the Cu-In-Sn compound Cu2InSn2 (C2/c) was studied in r2SCAN, where its reflectance at a wavelength of 450 nm equals 80 %, its reflectance at a wavelength of 550 nm equals 82 %, its reflectance at a wavelength of 633 nm equals 81 % and its reflectance at a wavelength of 650 nm equals 81 %.
Within r2SCAN, magnesium aluminum sulfide (MgAl5S8) (F-43m) is found to have a reflectance at a wavelength of 450 nm of 16 %, a reflectance at a wavelength of 550 nm of 12 %, a reflectance at a wavelength of 633 nm of 7 % and a reflectance at a wavelength of 650 nm of 6 %.
lead selenide (Pb6Se5) (C2/m) was studied in r2SCAN+rVV10, where its reflectance at a wavelength of 450 nm equals 55 %, its reflectance at a wavelength of 550 nm equals 48 %, its reflectance at a wavelength of 633 nm equals 45 % and its reflectance at a wavelength of 650 nm equals 44 %.
strontium cobalt ruthenium arsenide (SrCoRuAs2) (I-4m2) was studied in r2SCAN, where its reflectance at a wavelength of 450 nm equals 37 %, its reflectance at a wavelength of 550 nm equals 45 %, its reflectance at a wavelength of 633 nm equals 47 % and its reflectance at a wavelength of 650 nm equals 47 %.
Within r2SCAN, MoFe4Pt (F-43m) is found to have a reflectance at a wavelength of 450 nm of 58 %, a reflectance at a wavelength of 550 nm of 59 %, a reflectance at a wavelength of 633 nm of 59 % and a reflectance at a wavelength of 650 nm of 59 %.
the Sr-Al-Sn compound SrAl2Sn2 (P-3m1) was studied in r2SCAN, where its reflectance at a wavelength of 450 nm equals 58 %, its reflectance at a wavelength of 550 nm equals 49 %, its reflectance at a wavelength of 633 nm equals 48 % and its reflectance at a wavelength of 650 nm equals 48 %.
the Sr-Ag-Sn compound SrAgSn (Pnma) was studied in r2SCAN, where its reflectance at a wavelength of 450 nm equals 51 %, its reflectance at a wavelength of 550 nm equals 52 %, its reflectance at a wavelength of 633 nm equals 43 % and its reflectance at a wavelength of 650 nm equals 41 %.
Within r2SCAN, Hf2WMn3 (R-3m) is found to have a reflectance at a wavelength of 450 nm of 58 %, a reflectance at a wavelength of 550 nm of 57 %, a reflectance at a wavelength of 633 nm of 57 % and a reflectance at a wavelength of 650 nm of 57 %.
ZrTiSn (P4/nmm) was studied in r2SCAN, where its reflectance at a wavelength of 450 nm equals 53 %, its reflectance at a wavelength of 550 nm equals 51 %, its reflectance at a wavelength of 633 nm equals 52 % and its reflectance at a wavelength of 650 nm equals 51 %.
Within r2SCAN, the Sc-Mg-Zn compound Sc3MgZn8 (P3m1) is found to have a reflectance at a wavelength of 450 nm of 52 %, a reflectance at a wavelength of 550 nm of 61 %, a reflectance at a wavelength of 633 nm of 65 % and a reflectance at a wavelength of 650 nm of 65 %.
Within r2SCAN, Ca8Pd3Au2 (Cmmm) is found to have a reflectance at a wavelength of 450 nm of 62 %, a reflectance at a wavelength of 550 nm of 68 %, a reflectance at a wavelength of 633 nm of 70 % and a reflectance at a wavelength of 650 nm of 70 %.
Ni2RuIr (I-4m2) was studied in r2SCAN, where its reflectance at a wavelength of 450 nm equals 74 %, its reflectance at a wavelength of 550 nm equals 76 %, its reflectance at a wavelength of 633 nm equals 77 % and its reflectance at a wavelength of 650 nm equals 77 %.
the Ga-Al compound GaAl2 (Fddd) was studied in r2SCAN, where its reflectance at a wavelength of 450 nm equals 92 %, its reflectance at a wavelength of 550 nm equals 92 %, its reflectance at a wavelength of 633 nm equals 91 % and its reflectance at a wavelength of 650 nm equals 91 %.
Within r2SCAN, the Pr-Pt-Ga compound PrPtGa (Pnma) is found to have a reflectance at a wavelength of 450 nm of 45 %, a reflectance at a wavelength of 550 nm of 49 %, a reflectance at a wavelength of 633 nm of 55 % and a reflectance at a wavelength of 650 nm of 57 %.
Pd7ZnSb2Te2 (I4/mmm) was studied in r2SCAN, where its reflectance at a wavelength of 450 nm equals 59 %, its reflectance at a wavelength of 550 nm equals 62 %, its reflectance at a wavelength of 633 nm equals 69 % and its reflectance at a wavelength of 650 nm equals 70 %.
Within r2SCAN, Hf3Al7 (C2/m) is found to have a reflectance at a wavelength of 450 nm of 54 %, a reflectance at a wavelength of 550 nm of 58 %, a reflectance at a wavelength of 633 nm of 55 % and a reflectance at a wavelength of 650 nm of 55 %.